Crystal & Space group & System & Method & Remark & Result & expt. \\
\hline
AgAl$_5$S$_8$ & F$\bar{4}$3m & - & HSE & - & calculated minimum direct band gap 2.41 eV & - \\
K$_3$Au$_3$SbAs & R3m & - & r2SCAN+rVV10 & the crystal is unstable & energy liberated on incorporation of O$_2$ 5.82 eV per molecule & - \\
spinel CdIn2Se4 & Fd-3m & gap: G0W0, wavelength: 589, thickness: 500 & r2SCAN+rVV10 with independent particles and G0W0's gap & - & spread in the absorption edge across light polarizations 0.00 eV; α at λ = 589 nm 5.08 per μm; theoretical maximum solar cell efficiency for a film 500 nm thick 22.0 %; ion-clamped dielectric constant within the independent-particle approximation (IPA) 7.60 & - \\
LiCoMnF6 & P42nm & - & PBE, unrelaxed & - & PBE average altermagnetic splitting 0.062 eV; largest altermagnetic splitting between spin-up and spin-down bands in PBE 0.37 eV; max. site magmom (PBE) 3.25 μB & - \\
Ca$_3$LaSbTe$_3$ & Pmma & - & DD-RSH-CAM with spin-orbit coupling & - & calculated E$_g$ 0.70 eV & - \\
Ba$_3$SrCo$_4$O$_{12}$ & Pmm2 & - & r2SCAN+U & the magnetic order is undecided & net magnetization 0.00 μB per atom & - \\
Rb$_2$WO$_4$ (rubidium tungstate) & Cmcm & - & GGA-PBE & - & calculated minimum direct band gap 4.44 eV & - \\
Na$_3$La$_3$Mo$_{20}$S$_{46}$ & Pm & - & r2SCAN+rVV10 & - & ρ 4.64 g/cm³; energy relative to competing phases 38 meV/atom; cohesive energy E$_c$ 5.00 eV per atom & - \\
Ca12Ni6Ga & Im-3 & - & r²SCAN & - & calculated E$_g$ 0.00 eV & - \\
Rb$_2$O (rubidium oxide) & P4$_2$/mnm & treated as non-magnetic & GGA-PBE & - & formation energy per atom -0.88 eV per atom & Rb2O (antifluorite, Fm-3m): formation enthalpy -330 kJ/mol (298 K) \\
Np$_3$Ir$_4$Ge$_4$ & Immm & - & r²SCAN & - & cell volume per atom 18.4 Å³ per atom & - \\
Hf$_4$CoP & P6$_2$22 & - & r²SCAN & - & maximum local magnetic moment 1.24 μB; net magnetization 0.00 T; absolute spin polarisation at the Fermi level 0.0 %; min(E$_{non}$-FM) − E$_{FM}$ -79 meV per magnetic atom & - \\
FeRuO$_4$ & Cmmm & - & PET-OMat & - & thermal pressure coefficient at 300 K from a machine-learning potential 3.36 MPa/K & - \\
K$_2$CuCd$_2$O$_2$(CO$_3$)$_2$ & Cmce & - & r²SCAN & - & calculated minimum direct band gap 1.47 eV & - \\
Sc$_2$OsCd & Fm$\bar{3}$m & - & r²SCAN & - & ρ 8.81 g/cm³; cohesive energy E$_c$ 4.69 eV per atom; density of states at the Fermi level 0.44 per eV per atom & - \\
KMnCl$_2$F$_2$ & P4/mmm & - & r2SCAN+U & - & ρ 2.77 g/cm³; energy relative to competing phases 36 meV/atom; density of states at the Fermi level 0.14 per eV per atom & - \\
NiMn$_5$Ga$_2$O$_{12}$ & P$\bar{1}$ & - & r²SCAN & - & calculated E$_g$ 0.41 eV & - \\
BaSc$_2$ZrSe$_6$ & R$\bar{3}$ & - & Slack's formula on r2SCAN+rVV10's elastic constants & - & lattice thermal conductivity at 300 K from the Slack model 2.7 W/m·K & - \\
Co2F7 & P-1 & - & r2SCAN+U & the magnetic order is undecided & maximum local magnetic moment 3.27 μB; net magnetization 0.10 T; min(E$_{non}$-FM) − E$_{FM}$ -8 meV per magnetic atom & - \\
Ge$_4$P$_3$H$_7$ & P1 & - & r²SCAN & - & net magnetization 0.00 μB per atom & - \\
LiMnScSe$_3$ & P6$_3$22 & - & r2SCAN+rVV10 & - & net magnetization 0.00 μB per atom & - \\
NbSiSeBr$_7$ & C2 & - & r2SCAN+D4 & - & ρ 3.98 g/cm³; energy relative to competing phases 31 meV/atom & - \\
KMo$_2$Br$_7$ & Fmm2 & bands: r2scan, kelvin: 600 & r2SCAN+DMFT on the frontier bands at 600 K, paramagnetic & - & paramagnetic DMFT energy gap in a low-energy model of the frontier bands 2.3 eV; long-lived local moment along one axis from paramagnetic DMFT on the frontier bands 2 μB & - \\
RbKO & R-3m & - & HSE & - & calculated minimum direct band gap 3.16 eV & - \\